{"compound": "splitting of the Si–N linkage of Si(NH2)2(OH)-NH2 (a molecular model of silicon nitride) by a pair of HF molecules in aqueous media", "system": "3 extra explicit water molecules, etchant 1 M with components pre-complexed, second non-lowest alternative, associative route", "method": "r2SCAN-D4/SMD//B3LYP-D4", "remark": "this method missed its lab check; ωB97M-V's Si-N barriers are far below those from measured etch rates", "Gibbs free energy barrier at 25 °C (largest rise from the reactants or any preceding minimum) [kJ mol⁻¹]": 46.2}
{"compound": "bare Si(100) in the p(2×2) buckled-dimer reconstruction", "system": "Cl atom (in ClMoO2; bonded to Mo) of reacted MoO2Cl2 (split into ClMoO2 (on Si) and Cl (on Si)), surface coverage 0.85 nm⁻²", "method": "PBEsol ΔSCF on r2SCAN+rVV10 geometries", "remark": "its lab check passed, but had no case like this; other products may be lower", "Cl 2p3/2 core-level binding energy (CLBE, from the surface's pre-adsorption vacuum level, aligned to one measured peak) [eV]": 203.84}
{"compound": "HCHO* → HCO* + H* on Ir(111) precovered with 7.8 CO/nm²", "system": "supercell area of 1.03 nm²", "method": "rev-vdW-DF2", "remark": "this method missed its lab check on clean surfaces' barriers; the layer rearranges into a higher form than its reference, and a lower one may exist; the saddle is mainly another motion than the bond's breaking; the clean surface's value is doubtful", "coverage-induced shift of the transition-state energy from its clean-surface value, both relative to the gas phase [eV]": 0.37}
{"compound": "reaction Rh(EtCp)(CO)2* + H* → Rh(CO)2* + EtCpH* on Rh(111) precovered with 10.2 H per nm²", "system": "1.57 nm² cell, EtCpH: 1-ethylcyclopentadiene", "method": "harmonic transition-state theory on RPBE//rev-vdW-DF2", "remark": "the barrier may be too high, as the path starts above the reactants' lowest state; may be too fast, as any rise to the separated fragments isn't counted", "log10 of the forward rate coefficient in s⁻¹ per surface site at 200 °C, for unit coverages of the reactants": -9.3, "log10 of the forward rate coefficient in s⁻¹ per surface site at 300 °C, for unit coverages of the reactants": -5.3, "log10 of the forward rate coefficient in s⁻¹ per surface site at 400 °C, for unit coverages of the reactants": -2.4}
{"compound": "amorphous In-Ga-Zn-O (In:Ga:Zn = 2:1:1)", "system": "O atom (neighbours Zn at 1.93 Å (which has 3 O), In at 2.07 Å (4 O), In at 2.14 Å (6 O); 2.59 Å from the defect) at an O vacancy with one H 2.0 Å away (charge 0; as H on metal; the missing O was bonded to 1 In, 1 Ga and 1 Zn; the metals nearest to the vacant site are Ga at 1.7 Å, In at 2.3 Å, Zn at 2.6 Å, Zn at 2.9 Å and Ga at 3.4 Å)", "method": "DFT (r2SCAN)", "remark": "not checked against measurements; a learned potential made the glass; this form is never the stable one in HSE06", "¹⁷O a_iso [MHz]": -19.0, "smallest-magnitude ¹⁷O A-tensor principal component [MHz]": -7.2, "principal value of A(¹⁷O) with the second-largest magnitude [MHz]": -7.9, "largest-magnitude ¹⁷O A-tensor principal component [MHz]": -42.0}
{"compound": "ruthenium aluminide (RuAl)", "space_group": "Pm-3m", "system": "vacancy-mediated migration of La, occupying the Al lattice site, associated with a missing Al atom", "method": "PBEsol on r2SCAN geometries", "remark": "not checked against measurements; a structure wasn't relaxed in its final electronic state; an upper bound; activation energies built on it missed their lab check", "migration barrier in all three dimensions [eV]": 3.75, "highest saddle-point energy for solute jumps, relative to the most stable solute–vacancy pair [eV]": 1.84}
{"compound": "transition state for P diffusion into Al/Sc-terminated Al3Sc(111)", "system": "1.1 × 10¹⁴ P atoms/cm², between the preferred subsurface site in the top 2.15 Å and the preferred site 2.15–4.3 Å deep", "method": "rev-vdW-DF2", "remark": "the saddle leads to a state with a displaced host atom", "lower transverse-mode frequency of phosphorus in the rigid-lattice approximation [cm^-1]": 235, "larger of the two phosphorus normal-mode frequencies transverse to the reaction path with the host immobilized [cm^-1]": 280}
{"compound": "OH-terminated MgO(111) (initial bridging hydroxyl density 13.1 nm⁻²) with 3.3 OH/nm² exchanged for Br", "system": "reaction OH(surface) + HBr(g) → Br(surface) + H2O(g), 0.92 nm² supercell", "method": "RPBE//r2SCAN+rVV10", "remark": "not checked against measurements", "average ΔE of reaction over the coverage range from zero to the present coverage [eV]": 0.04, "average reaction energy from 1.1 per nm² to this coverage [eV]": 0.21}
{"compound": "ruthenium (Ru)", "space_group": "Fm-3m", "system": "uniaxial strain ε_zz, z ⊥ (110), ε_xx = ε_yy = ε_xy = 0", "method": "DFT (r2SCAN)", "remark": "run without spin, though a magnetic state lies lower at the highest stress; past the first instability in r2SCAN", "E_strain at tensile strain ε = 6% [meV per atom]": 80.1, "E_strain at tensile strain ε = 9% [meV per atom]": 166.4, "E_strain at tensile strain ε = 12% [meV per atom]": 273.1, "E_strain at tensile strain ε = 15% [meV per atom]": 394.0, "E_strain at tensile strain ε = 18% [meV per atom]": 523.8, "E_strain at tensile strain ε = 21% [meV per atom]": 658.7}
{"compound": "NiO(iPr-dad) adsorbed on Ni(111)", "system": "iPr-dad: 1,4-diisopropyl-1,4-diazabutadiene", "method": "r2SCAN+rVV10//rev-vdW-DF2", "remark": "the same calculation in rev-vdW-DF2 missed its lab check; its magnetic state may differ from rev-vdW-DF2's", "energy of formation from Ni(s), CH4(g), NH3(g), H2O(g) and H2(g) [eV]": 6.64}
{"compound": "one S atom on free-standing graphene with a hole left by removing the six carbons of one ring", "system": "at the landing position", "method": "RPBE-D3(0) on r2SCAN+rVV10 geometries", "largest absolute site moment pointing against the main moment, in its PAW sphere [Bohr magnetons]": 0.52, "largest local magnetic moment (magnitude, within the PAW sphere) [Bohr magnetons]": 0.52}
{"compound": "amorphous In-Ga-Zn-O (In:Ga:Zn = 3:2:1)", "system": "In atom (neighbours O at 2.13, 2.14, 2.19 and 2.23 Å; H at 1.83 Å; nearest metal Ga at 2.96 Å; 1.83 Å from the defect) at an O vacancy holding one H (charge -1; as H on metal; the missing O was bonded to 2 In and 1 Ga; nearest metals Ga at 1.7 Å, In at 1.8 Å, In at 2.2 Å, Ga at 3.1 Å and Ga at 3.4 Å)", "method": "HSE06 ΔSCF on r2SCAN geometries", "remark": "not checked against measurements; a learned potential made the glass; it may ionize in a larger cell; metals trap two of the electrons, and in HSE06 such forms are almost never as stable as charge +1; without the cell's charged background, about 0.2 eV higher per unit of positive charge", "ΔBE(In 3d) relative to the In mean in the defect-free film [eV]": 0.05}